| formula | space group | system | method | remark | result | measured |
|---|---|---|---|---|---|---|
| Bi3Mg4Rb4As | I4mm | - | SCAN+rVV10 | doubtful: it includes the strain energy of another functional's geometry | E_form -0.6 eV/atom | - |
| CuCo3Mo4Nb4Ti4 | P-43m | - | MACE-MPA-0 (machine-learned potential) | - | E_form -0.1 eV/atom | - |
| Zn4CuCa2Ge3 | C222 | substitutional silicon on the germanium site (4-fold site), 1 in 9 | DFT-LDA | - | density of states within about 0.4 eV of the Fermi energy 0.258 states/eV per atom | - |
| Rh3Ir(100) surface | I4/mmm | 7.6 Å film | MS-B86bl | - | work function φ 5.1 eV | - |
| IrCoSi4 | P4/mmm | substitutional platinum on the iridium site, 1 in 4 | r²SCAN | - | unit cell dimension a 3.809 Å; c-axis length 5.734 Å; ⟨d⟩ from the doped site to its 8 NNs 2.489 Å; relative change in volume per atom 0.518 % | - |
| In2AlNAs2 | P3m1 | (11-20) surface, 7.9 Å film | HSEsol | doubtful: it includes the strain energy of another functional's geometry | surface formation energy 0.5 J/m² | - |
| ZrNb2CrC4 | R3m | - | HSE | - | calculated band gap E_g 0.0 eV | - |
| zinc germanium dinitride | I-42d | - | r2SCAN0 | - | calculated largest energy gap near the Fermi level 3.944 eV; calculated electronic gap between occupied and empty levels 3.944 eV | ZnGeN2 (Pna21): band gap = 3.4 eV (vapor-liquid-solid grown, photoluminescence) |
| SnBa4P | P4/mmm | neutral tin vacancy, 24-atom cell | GGA-PBEsol | - | density of states within about 0.4 eV of the Fermi energy 0.798 states/eV per atom | - |
| Co5Hf4Y(101) surface | P4/mmm | 9.2 Å film | GGA-PBEsol | - | magnetic moment per atom 0.2 μB per atom | - |
| WNbHf2C3 | P-1 | - | PET-OMAD-S (machine-learned potential) | - | v_t (polycrystal) 3.532 km/s; elastic-constant Debye temperature T_D 497.8 K | - |
| Zr2Sc2Se3S3 | Pm | - | SCAN | doubtful: it includes the strain energy of another functional's geometry | mixing enthalpy with respect to P-6c2 ScZrSe3 and P-6c2 ScZrS3 4.041 meV/atom | - |
| Hf15Te10Br2 | Cm | far pair | r²SCAN | - | density of states within about 0.4 eV of the Fermi energy 0.486 states/eV per atom | - |
| MgCd2STe2 | P3m1 | (11-20) surface, 11.0 Å film | SG4 | - | calculated band gap E_g 1.5 eV | - |
| Zn2PdNb | - | (110)-cut slab, about 8 Å thick (on the ordered crystal's own axes), with Ta for the outermost Nb | BLYP | - | density of states within about 0.2 eV of the Fermi energy 0.682 states/eV per atom | - |
| Sn2Ni3Sb2(010) surface | Cm | 8.1 Å film | r2SCAN+rVV10 | - | density of states within about 0.2 eV of the Fermi energy 0.516 states/eV per atom | - |